At the DFT-LDA level, Au2CuSb (P4/mmm) shows a formation energy of 0.10 eV per atom.